Simulation summary

## triclinic KHSe3 (P-1)
BEEF-vdW results
theoretical band gap: 0.8 eV

## triclinic MnI4 (P-1), Re_{Mn} defect, 1 out of 6
LDA results
remark: doubtful: the moment doesn't fit the electron count, so bands are partly filled on this k-mesh
net spin moment of the cell: 18.25 μB
largest spin moment on one atom: 3.333 μB